Crystal & System & Method & Remark & Result \\
\hline
hydroxylated m-HfO2(-111) with terminal and bridging OH coverages of 2.3 and 2.3 nm⁻² & C atom (in C10H24MoN3; bonded to 3 H and N; one of 2 alike) of the adsorbed product of the step O-H* + Mo(NtBu)2(NMe2)2 → O-Mo(NtBu)2(NMe2)* + HNMe2, adsorbed at a surface density of 0.76 × 10¹⁴ per cm² & r2SCAN ΔSCF on r2SCAN+rVV10 geometries & its lab check passed, but had no case like this; the product may have lower forms & C 1s core-electron binding energy (CEBE) from the adsorbate-free substrate's vacuum level on a scale anchored to one measured line 289.99 eV \\
m-zirconia & Al–vacancy complex (Al_Zr–V_O), charge +1, on the O site with 3 Zr at 2.05 to 2.16 Å, atom: O with 1 Al at 1.92 Å and 2 Zr at 2.05 to 2.09 Å, 1.9 Å from the defect & DFT-r2SCAN & - & net Bader charge on O in the ground state -1.41 e; change in O Bader charge relative to the perfect crystal -0.11 e \\
the reaction CH3CH2C* → CH3CHC* + H* on Pt(111) & - & optB88-vdW//rev-vdW-DF2 & not checked against measurements & ΔE_r (each adsorbed species calculated separately) 0.32 eV \\
amorphous In-Ga-Zn oxide (In:Ga:Zn = 1:3:2) & O atom (bonded to 1 In and 3 Zn; to 1 In and 2 Zn without the defect; 2.73 Å from the defect) at interstitial H (charge -1; as H on metal; nearest metals In at 1.8 Å, Ga at 2.7 Å, Ga at 2.7 Å, Zn at 2.8 Å and Zn at 2.9 Å) & LAK on r2SCAN geometries & such values missed their lab check; a learned potential made the glass; usually not the lowest form at this charge & electric quadrupole coupling constant C_Q of the O-17 nucleus -2.47 MHz \\
melt-quenched amorphous InGaZnO4 (quench rate 270 K/ps) & O atom (bonded to 1 In and 2 Ga; to 1 In, 2 Ga and 1 Zn without the defect; 2.73 Å from the defect) at an O vacancy holding one H (charge -1; as H on metal; the missing O was bonded to 2 In and 2 Zn; nearest metals Zn at 1.8 Å, In at 2.1 Å, Zn at 2.1 Å, In at 2.4 Å and Ga at 3.3 Å) & LAK on r2SCAN geometries & such values missed their lab check; a learned potential made the glass; it may ionize in a larger cell; metals trap two of the electrons, and in HSE06 such forms are almost never as stable as charge +1 & electric quadrupole coupling constant C_Q of the O-17 nucleus 3.43 MHz \\
bare (110) face of tungsten & reaction Si(nPr)Cl3 → SiC3H7* + Cl* + Cl* + Cl* (Si(nPr)Cl3 = trichloro(propyl)silane), 1.13 nm² supercell & rev-vdW-DF2//r2SCAN+rVV10 & r2SCAN+rVV10 missed its lab check on barriers; a higher saddle may lie on the way; an approximate top, which may be no true saddle & activation energy E_a referenced to the adsorbed state 0.25 eV; ΔE‡ relative to the separated reactants -0.57 eV \\
the reaction H2* + O* → OH* + H* on Ru(0001) & - & optB88-vdW//rev-vdW-DF2 & the same calculation in rev-vdW-DF2 missed its lab check & activation barrier from reactants adsorbed at infinite separation 1.12 eV \\
α-cristobalite SiO2(101) surface with 4.9 single silanol groups per nm² & band of the bend of OH bonded to Si (the 2nd highest in wavenumber of 3 such; one mode per cell) at the reacting site after the step O-H* + SiMe2(NMe2)2 → O-SiMe2(NMe2)* + HNMe2, cell area 1.6 nm² & rev-vdW-DF2 & not checked against measurements; the product may have lower forms & infrared intensity per cell for polarization perpendicular to the surface 1.5 km/mol \\